Computed values

Formula & Space group & System & Theory & Remark & Result \\
\hline
Cu-site V in amorphous Cu$_{50}$Ta$_{50}$ & - & mean over sites & PBEsol on r2SCAN geometries & not checked against measurements; a learned potential made the glass; only 2 sites gave a value & substitution energy (against bulk V and bulk Cu) 0.24 eV \\
N$_{6}$Ta$_{5}$ & P6$_{3}$/mcm, hexagonal & zirconium diffusing interstitially & RPBE on r2SCAN geometries & not checked against measurements & energy of the true interstitial above the lowest form, where it takes a host atom's site 0.10 eV \\
hydroxylated hexagonal La$_{2}$O$_{3}$(0001) (10.0 OH/nm²) & - & surface O atom (bonded to 2 La, and to Ta of the adsorbate; 0.1 Å below the adsorbate-free surface's top heavy atom) beside the adsorbed product of the step O-H* + Ta(NtBu)(NEt2)3 → O-Ta(NtBu)(NEt2)2* + HNEt2, coverage 0.83 per nm² & PBEsol ΔSCF on r2SCAN+rVV10 geometries & its lab check passed, but had no case like this; one of several forms of this termination; the surface is metastable, as it has a lower form; the product may have lower forms; a little less sure, as it converged slowly & core-level O 1s binding energy (from the vacuum level of the adsorbate-free surface, calibrated to one measured line) 532.93 eV \\
gaseous P(OMe)2 & - & name: dimethoxophosphorus & G0W0@ωB97X-D3(BJ)//ωB97X-D3(BJ) & not checked against measurements & binding energy of occupied level 7 (counted from the highest, with levels of like energy grouped) 12.7 eV; binding energy of occupied level 8 (counted from the highest, with levels of like energy grouped) 12.9 eV; binding energy of occupied level 9 (counted from the highest, with levels of like energy grouped) 13.3 eV; binding energy of occupied level 10 (counted from the highest, with levels of like energy grouped) 13.6 eV; binding energy of occupied level 11 (counted from the highest, with levels of like energy grouped) 15.6 eV; binding energy of occupied level 12 (counted from the highest, with levels of like energy grouped) 15.9 eV \\
near-interface Ga dangling bond (3 × N back bonds) with NH$_{2}$ added, Si$_{3}$N$_{4}$ on polar Al$_{0.25}$Ga$_{0.75}$N faces & - & 0.6 Å into the Al0.25Ga0.75N from interface 1, the metal face, (0001), of Al0.25Ga0.75N against Si3N4 & r²SCAN & one site in one model; shallow levels aren't counted; a lower structure may be missing; the passivant also bonds to other atoms; the carrier is trapped on other atoms nearby; its depth differs with its charge & stable charge with the Fermi level at the VBM of Al0.25Ga0.75N 1 e; stable charge with the Fermi level at the CBM of Al0.25Ga0.75N 0.00 e \\
amorphous In-Ga-Zn oxide (In:Ga:Zn = 2:1:1) & - & H atom (neighbours In at 1.73 Å (which has 4 O); nearest O at 2.47 and 2.52 Å) at an O vacancy with one H 2.9 Å away (charge -1; as H on metal; the missing O was bonded to 2 In, 1 Ga and 1 Zn; the metals nearest to the vacant site are Ga at 1.6 Å, In at 1.9 Å, Zn at 2.3 Å, In at 2.3 Å and Zn at 3.0 Å) & HSE06 on r2SCAN geometries & such values missed their lab check, which had only other elements; a learned potential made the glass; it may ionize in a larger cell; metals trap two of the electrons, and in HSE06 such forms are almost never as stable as charge +1 & quadrupole coupling C_Q of ²H 0.061 MHz; field-gradient asymmetry η 0.09 \\
hexafluoroacetylacetone (enol) adsorbed on hydroxylated monoclinic HfO2(001), with 7.6 bridging OH per nm² & - & coverage 0.95 per nm², reacted: split into C5HO2F6 (on Hf) and H (on O), 1 O-H bond opened & r2SCAN+rVV10 & not checked against measurements; other products may be lower & reactive adsorption energy from the gas (negative if exothermic) -1.64 eV \\
S in place of one Si atom in the top plane of the Si-terminated ZrSi2(021) surface & - & axes c < a < b & r2SCAN+rVV10 on rescaled rev-vdW-DF2 geometries & the same calculation in rev-vdW-DF2 missed its lab check on pure metals & substitution energy (S taken from gaseous H2S minus H2, Si returned to solid Si) -1.80 eV; segregation energy (from the like site 5.6 Å deep, negative if this site is favored) -1.90 eV \\
Hf & P6$_{3}$/mmc, hexagonal & fluorine diffusing interstitially & RPBE on rescaled r2SCAN geometries & not checked against measurements & migration barrier for diffusion in three dimensions (without zero-point energy) 1.21 eV; migration barrier for diffusion in three dimensions (with zero-point energy from r2SCAN) 1.21 eV \\
gaseous PtBr2(CO)2 & - & name: dibromodicarbonylplatinum & G0W0@ωB97X-D3(BJ)//ωB97X-D3(BJ) & not checked against measurements & binding energy of occupied level 13 (counted from the highest, with levels of like energy grouped) 20.8 eV; binding energy of occupied level 14 (counted from the highest, with levels of like energy grouped) 23.5 eV; binding energy of occupied level 15 (counted from the highest, with levels of like energy grouped) 36.8 eV \\
diffusion of the interstitial C along the coincidence interface of RhAl(110) with O-terminated α-quartz SiO2(0001) & - & matched at 10:6 surface cells, rotated by 0°, SiO2 strained by 0.9% and -1.1% & GGA-PBEsol & the same calculation in r2SCAN missed its lab check; an idealized interface; metastable, as the host can rebuild around the defect & migration barrier (along [001]) 2.78 eV; migration barrier (along [1-10]) 2.54 eV; migration barrier in the easiest direction minus the bulk's 2.01 eV; migration barrier in the easiest direction minus the bulk's, plus the segregation energy -1.93 eV \\
aqueous equilibrium [Ce(C2H5NO2)(OH)(H2O)5]³⁺ + C2H4NO2⁻ ⇌ [Ce(C2H5NO2)2(OH)2(H2O)4]²⁺ & - & ligand, in any protonation state: glycinate & r2SCAN-D4/SMD//B3LYP-D4 with 12 explicit outer waters & the same calculation in ωB97M-V/SMD missed its lab check; the method's mean absolute error on like measurements is 2.9 log units & log10 of the binding constant at 25 °C 8.6 \\